With PBE0-D3(BJ), we obtain for the gas-phase reaction TiF3Cl → TiF2Cl + F a BDE at 298 K of 531.2 kJ/mol and an entropy of reaction at 298 K and 1 bar of 150 J/(mol K).

Calculations on the gas-phase reaction GaMe2(Me-amd) → GaMe(Me-amd) + Me (Me-amd: N,N'-dimethylacetamidinato) with CCSD(T)//PBE0-D3(BJ) (remark: not checked against measurements) yield a BDE at 298 K of 327.0 kJ/mol.

Calculations on the gas-phase reaction Zr(NHtBu)(OMe)3 → Zr(OMe)3 + NHtBu with ωB97M(2)//PBE0-D3(BJ) (remark: not checked against measurements) yield a BDE at 298 K of 388.5 kJ/mol.

Calculations on the gas-phase reaction GaCl2(NCO) → GaCl2 + NCO with PBE0-D3(BJ) (remark: not checked against measurements) yield a BDE at 298 K of 391.7 kJ/mol and an entropy of reaction at 298 K and 1 bar of 161 J/(mol K).

With CCSD(T)//PBE0-D3(BJ), we obtain for the gas-phase reaction BMe(NMe2)2 → BMe(NMe2) + NMe2 (remark: not checked against measurements) a BDE at 298 K of 455.2 kJ/mol.

Calculations on the gas-phase reaction GeH3Me → GeH3 + Me with r2SCAN-D4//PBE0-D3(BJ) yield a BDE at 298 K of 302.6 kJ/mol.

With ωB97M(2)//PBE0-D3(BJ), we obtain for the gas-phase reaction PdF2 → PdF + F (remark: not checked against measurements; spin-orbit coupling is treated only roughly; a ground state's spin is unsure) a BDE at 298 K of 291.0 kJ/mol.

Calculations on the gas-phase reaction NbF4(SH) → NbF4 + SH with ωB97M(2)//PBE0-D3(BJ) (remark: not checked against measurements) yield a BDE at 298 K of 273.9 kJ/mol.

With ωB97M-V//PBE0-D3(BJ), we obtain for the gas-phase reaction GeCpMe3 → GeMe3 + Cp (remark: not checked against measurements) a BDE at 298 K of 270.8 kJ/mol, a ΔrG (298 K, 1 bar) of 215 kJ/mol, a ΔrG (500 K, 1 bar) of 176 kJ/mol and a ΔrG (700 K, 1 bar) of 137 kJ/mol.

Calculations on the gas-phase reaction ZrCl3(NMe2) → ZrCl3 + NMe2 with ωB97M(2)//PBE0-D3(BJ) (remark: not checked against measurements) yield a BDE at 298 K of 382.0 kJ/mol.

With CCSD(T)//PBE0-D3(BJ), we obtain for the gas-phase reaction InMe(OMe)2 → InMe(OMe) + OMe (remark: not checked against measurements) a BDE at 298 K of 308.2 kJ/mol.

With CCSD(T)//PBE0-D3(BJ), we obtain for the gas-phase reaction Ir(Me-amd)(cod) → Ir(cod) + Me-amd (Me-amd: N,N'-dimethylacetamidinato, cod: 1,5-cyclooctadiene) (remark: not checked against measurements; the program warned about an electronic state) a BDE at 298 K of 487.7 kJ/mol.